Calculated properties

The reaction Ga-O-H* + Sn(NMe2)4 → Ga-O-Sn(NMe2)3* + HNMe2 (next cycle's ligand exchange; following O-H* + GaMe3 → O-GaMe2* + CH4 and then O-GaMe2* + H2O → O-GaMe(OH)* + CH4 and then O-GaMe(OH)* + H2O → O-Ga(OH)2* + CH4; the grafted Ga is bonded to one O and one OH of the surface) on α-cristobalite SiO2(101) with a single-silanol surface concentration of 4.9 × 10¹⁴ cm⁻² (1.63 nm² supercell) was studied in r2SCAN+rVV10 (remark: the starting surface has a lower form), where its zero-point correction to the activation barrier (from the adsorbed state) equals -0.12 eV, its zero-point correction to the transition-state energy (relative to the separated reactants) equals -0.05 eV and its zero-point correction to the reaction energy (from the separated reactants to the separated products) equals 0.02 eV.
The recoil ejection of Ge from the surface of Ge(111) with one chemisorbed hydrogen atom on every atop site (Ge kicked along the outward surface normal with 11.12 eV, bonded by 4 Ge-Ge bonds, 2.34 Å beneath the topmost atom, 1.25 nm² supercell, T = 0 K, single trajectory) was studied in r2SCAN molecular dynamics, where its magnetic moment within the Ge's atomic spheres (at 9.72 fs) equals 0.00 μB, its magnetic moment within the Ge's atomic spheres (at 20.49 fs) equals 0.00 μB, its magnetic moment within the Ge's atomic spheres (at 29.98 fs) equals 0.22 μB, its magnetic moment within the Ge's atomic spheres (at 41.74 fs) equals 0.06 μB, its magnetic moment within the Ge's atomic spheres (at 54.09 fs) equals 0.01 μB and its magnetic moment within the Ge's atomic spheres (at 65.04 fs) equals 0.02 μB.
Within HSE, calcium replacing tin in tetragonal rutile SnO2 (total magnetic moment 2 μB for q = +2 and 3 μB for q = +1, metastable configuration at q = +2) (remark: may be a broken-symmetry spin state; the spin is unsure; one charge would lose its carrier to a band) is found to have a transition level above valence band (+2/+1) of -0.01 eV and a transition level below conduction band (+2/+1) of 2.87 eV.
an O dangling bond (backed by one Al) with added H near the interface of amorphous Al2O3 on monolayer WSe2 (1.0 Å into the amorphous Al2O3 from interface 2) was studied in r2SCAN+rVV10 (remark: one site in one model; a nearby site is lower; a lower state of another sort isn't counted; includes a wider rearrangement of the stack; the defect moves or rebonds away from this site; a lower structure may be missing; not checked against measurements), where its binding energy (positive if bound) relative to interstitial H 4.8 Å into the amorphous Al2O3 (Fermi level at the VBM of monolayer WSe2) equals 1.77 eV, its binding energy (positive if bound) relative to interstitial H 4.8 Å into the amorphous Al2O3 (Fermi level at mid-gap of monolayer WSe2) equals 1.77 eV and its binding energy (positive if bound) relative to interstitial H 4.8 Å into the amorphous Al2O3 (Fermi level at the CBM of monolayer WSe2) equals 1.49 eV.
The hafnium–vacancy complex (Hf_Ge–v_O) in α-quartz GeO2 in P3121 (charge state +2) was studied in r²SCAN, where its Bader charge of O (one atom 4.9 Å from the defect's centre) equals -1.29 e, its Bader charge of O (one atom 5.0 Å from the defect's centre) equals -1.31 e, its Bader charge of Ge (one atom 5.9 Å from the defect's centre) equals 2.50 e and its Bader charge of Ge (one atom 6.0 Å from the defect's centre) equals 2.50 e.
The scandium–strontium complex (Sc_Hf–Sr_Hf) in ordered Hf0.5Zr0.5O2 in Pc (polar orthorhombic phase, Hf and Zr in alternate (001) planes, charge 0, spin 1/2, about C1 symmetry, nucleus: Zr with 7 O at 2.01 to 2.29 Å, 4.04 Å from the atom with the most spin) was studied in PBEsol on HSE06 geometries (remark: a lower, rearranged state exists; the isotropic part is numerically unsure by about 3 MHz; the isotropic part lacks core polarization), where its isotropic ⁹¹Zr hyperfine coupling a equals -15.1 MHz.
Within HSE, a Si vacancy near the interface of pseudomorphic Si on Si0.75Ge0.25(001) (Δz = 2.0 Å into Si from interface 1, site with coordination 4 (all Si)) (remark: one site in one model; a nearby site is lower; a lower state of another sort isn't counted; this method missed its lab check) is found to have a transition level above valence band of Si0.75Ge0.25 (0/-1) of 0.51 eV, a transition level below conduction band of Si0.75Ge0.25 (0/-1) of 0.50 eV, a transition level above valence band of Si (0/-1) of 0.68 eV, a transition level below conduction band of Si (0/-1) of 0.30 eV, a transition level above valence band of Si0.75Ge0.25 (-1/-2) of 0.77 eV and a transition level below conduction band of Si0.75Ge0.25 (-1/-2) of 0.24 eV.
the reaction HCOOH* → HCO* + OH* on Ru(10-15) precovered with 1.2 dmpd per nm² (1.69 nm² cell, dmpd: 2,4-dimethylpentadienyl) was studied in rev-vdW-DF2 (remark: this method missed its lab check on clean surfaces' barriers; any barrier to entering the layer is left out), where its energy of the transition state relative to the gas-phase reactant equals -0.78 eV.
An O atom (bonded to 1 In and 2 Ga; 3.03 Å from the defect) at an O vacancy (charge +2; the missing O was bonded to 1 In and 2 Ga; nearest metals In at 2.2 Å, Ga at 2.4 Å, Ga at 2.8 Å, In at 2.9 Å and In at 3.4 Å) in amorphous In-Ga oxide (In:Ga = 1:1) was studied in HSE06 on r2SCAN geometries (remark: such values missed their lab check; a learned potential made the glass; includes a lasting rearrangement of the glass), where its quadrupole coupling C_Q of ¹⁷O equals 4.50 MHz.
O_i in a-In-Ga-Zn-O (In:Ga:Zn = 1:2:1) (at a site where it rests at charge 0 as a peroxide ion, with O bonded to Ga at 1.93 Å, Zn at 1.99 Å, and O bonded to Ga at 1.84 Å, Fermi level at the conduction band minimum, against ½O2) was studied in r²SCAN (remark: a learned potential made the glass; not checked against measurements, and a related check on crystals missed; a single hole may be bound too weakly; one site in one model), where its formation energy (charge -1) equals -0.17 eV.
Within transition-state theory on r2SCAN+rVV10, the reaction Sn-O + H2O → Sn-OH + H-O of one molecule with one Sn-O bond in ZnSnO3 glass (one site picked for a low TS, d(Sn–O) = 2.02 Å, CN(attacked Sn) = 5 O, CN(leaving O) = 1 Zn + 2 Sn, angles to the bond at O = 117°, 141°) (remark: not checked against measurements; a learned potential made the glass; other bonds change too; may be several orders of magnitude too high; the search is unsure in glasses with a metal; rough, as the saddle's unstable mode wasn't resolved; the energy may include a settling of the glass; no tunnelling or back reaction) is found to have a log10 of the rate per bond in s⁻¹ (in equilibrium with the gas at 1 bar, 25 °C) of -1.3.
Within HSE06 on r2SCAN geometries, an O atom (bonded to 2 In and 2 Zn; 3.25 Å from the defect) at an O vacancy (charge +2; the missing O was bonded to 2 In and 2 Zn; nearest metals In at 2.1 Å, In at 2.2 Å, Zn at 2.4 Å, Zn at 2.7 Å and Zn at 3.3 Å) in amorphous In-Zn-O with In:Zn = 1:1 (remark: such values missed their lab check; a learned potential made the glass) is found to have a quadrupole coupling C_Q of ¹⁷O of -2.35 MHz.